Computed values

## hexagonal ordered Ba$_{0.5}$Ca$_{0.5}$As(11$\bar{2}$0) surface [P$\bar{6}$m2], 11.8 Å thick film
GGA-PBEsol results
theoretical E$_g$: 0.00 eV

## rhombohedral Pt$_2$CuZn(11$\bar{2}$0) surface [R$\bar{3}$m], 5.5 Å thick film
r²SCAN results
mean distance to the closest neighbouring atom: 2.542 angstrom
height difference between the highest and lowest nuclei in the film: 4.351 angstrom
smallest interatomic separation: 2.504 angstrom

## cubic V$_2$MoCr [Fm$\bar{3}$m], neutral vanadium antisite on the Cr site, 32-atom supercell
r²SCAN results
density of electronic states g(E) within roughly 0.4 eV on either side of the Fermi level: 1.030 states/eV per atom

## RuCo2Ni [R3m], (11-20) surface, 5.1 Å film
HSE06 results
remark: doubtful: the run may have ended in a false, metastable or unconverged electronic or spin state
density of electronic states g(E) within roughly 0.2 eV on either side of the Fermi level: 0.207 states/eV per atom
near-E$_F$ spin polarization: 41.95 %
highest spin moment of any atom: 2.213 Bohr magnetons